First-principles data

tetragonal Pd₃Hg in I4/mmm
functional: DFT-r2SCAN
remark: without LO-TO splitting
maximum zone-center phonon frequency (no LO-TO splitting): 187 1/cm